DFT results

Task: estimate the PBEsol ΔSCF on r2SCAN+rVV10 geometries result for a surface Ru atom (bonded to 9 Ru, and to Sn of the adsorbate; level with the adsorbate-free surface's top heavy atom) beside reacted Sn(NMe2)4 (split into C6H18N3Sn (on Ru) and C2H6N (on Ru)) on pristine ruthenium (0001) substrate (surface coverage 0.99 nm⁻²) (remark: its lab check passed, but had no case like this; other products may be lower).
Answer: Ru 3d5/2 binding energy (referenced to the Fermi level, calibrated to one measured line) 279.64 eV and ΔBE(Ru 3d5/2) vs. the substrate peak -0.35 eV